Simulation summary

formula  space group  case  theory  lattice parameter c [Å]  density [g cm⁻³]  avg. NN distance rNN [Å]  smallest first-neighbour distance of tellurium [Å]  maximum first-shell bond length around tellurium [Å]  (11-20) out-of-plane strain [%]
PbCdTe2  R-3m  +0.5% biaxial strain in the (11-20) plane  PBEsol  21.54  7.955  3.056  3.007  3.210  -0.486